DFT results

Compound; Space group; Functional; Result
tetragonal Sc₂Pt₄ZnSi₃; P4̄m2, no. 115; r2SCAN meta-GGA; "Im ε_inter at ħω = 3 eV 12; Im ε_inter at ħω = 5 eV 7.1"
tetragonal Ba₂MnS₄; I4/mmm, no. 139; r2SCAN+rVV10; "Im ε_inter at ħω = 0.5 eV 5.8; Im ε_inter at ħω = 0.75 eV 4.5; Im ε_inter at ħω = 1 eV 3.9; Im ε_inter at ħω = 1.25 eV 4.7; Im ε_inter at ħω = 1.5 eV 4.4; Im ε_inter at ħω = 2 eV 4.5"
tetragonal BaRu₂B₂; I4/mmm, no. 139; r2SCAN meta-GGA; "Im ε_inter at ħω = 0.5 eV 25; Im ε_inter at ħω = 0.75 eV 11; Im ε_inter at ħω = 1 eV 7.1; Im ε_inter at ħω = 1.25 eV 7.6; Im ε_inter at ħω = 1.5 eV 8.5; Im ε_inter at ħω = 2 eV 11"
orthorhombic Ir₂Ga; Cmc2₁, no. 36; r2SCAN meta-GGA; "Im ε_inter at ħω = 0.5 eV 35; Im ε_inter at ħω = 0.75 eV 57; Im ε_inter at ħω = 1 eV 37; Im ε_inter at ħω = 1.25 eV 38; Im ε_inter at ħω = 1.5 eV 41; Im ε_inter at ħω = 2 eV 33"
rhombohedral ScZrMnNi₃; R3m, no. 160; r2SCAN meta-GGA; "Im ε_inter at ħω = 0.5 eV 54; Im ε_inter at ħω = 0.75 eV 61; Im ε_inter at ħω = 1 eV 44; Im ε_inter at ħω = 1.25 eV 36; Im ε_inter at ħω = 1.5 eV 38; Im ε_inter at ħω = 2 eV 22"
orthorhombic Mg₂HfIr₃; Cmmm, no. 65; r2SCAN meta-GGA; "Im ε_inter at ħω = 3 eV 10; Im ε_inter at ħω = 5 eV 12"
tetragonal V₄W₄Mo; I4/mmm, no. 139; r2SCAN meta-GGA; "Im ε_inter at ħω = 3 eV 20; Im ε_inter at ħω = 5 eV 19"
trigonal SrPdSbO₆; P312, no. 149; r2SCAN meta-GGA; "Im ε_inter at ħω = 3 eV 2.8; Im ε_inter at ħω = 5 eV 7.9"
cubic TiNi₇; Fm3̄m, no. 225; r2SCAN meta-GGA; "Im ε_inter at ħω = 0.5 eV 79; Im ε_inter at ħω = 0.75 eV 67; Im ε_inter at ħω = 1 eV 63; Im ε_inter at ħω = 1.25 eV 57; Im ε_inter at ħω = 1.5 eV 39; Im ε_inter at ħω = 2 eV 27"
Ca8PdAu2; C2/m; r2SCAN meta-GGA; "Im ε_inter at ħω = 0.5 eV 58; Im ε_inter at ħω = 0.75 eV 38; Im ε_inter at ħω = 1 eV 21; Im ε_inter at ħω = 1.25 eV 16; Im ε_inter at ħω = 1.5 eV 14; Im ε_inter at ħω = 2 eV 8.6"
orthorhombic BaGa₂Al₄; Cmmm, no. 65; r2SCAN meta-GGA; "Im ε_inter at ħω = 3 eV 17; Im ε_inter at ħω = 5 eV 3.2"
tetragonal LaMoRuP₂; I4̄m2, no. 119; r2SCAN meta-GGA; "Im ε_inter at ħω = 3 eV 11; Im ε_inter at ħω = 5 eV 10"
monoclinic Y₂Ag₃SnSe₆; C2/m, no. 12; r2SCAN meta-GGA; "Im ε_inter at ħω = 3 eV 7.9; Im ε_inter at ħω = 5 eV 12"
LaCrAsO; P4/nmm; r2SCAN meta-GGA; "Im ε_inter at ħω = 3 eV 8.1; Im ε_inter at ħω = 5 eV 6.1"
orthorhombic CaIn₄Ga₂; Cmmm, no. 65; r2SCAN meta-GGA; "Im ε_inter at ħω = 3 eV 11; Im ε_inter at ħω = 5 eV 2.2"
orthorhombic LaNiAu₂; Cmcm, no. 63; r2SCAN meta-GGA; "Im ε_inter at ħω = 0.5 eV 51; Im ε_inter at ħω = 0.75 eV 51; Im ε_inter at ħω = 1 eV 32; Im ε_inter at ħω = 1.25 eV 23; Im ε_inter at ħω = 1.5 eV 19; Im ε_inter at ħω = 2 eV 19"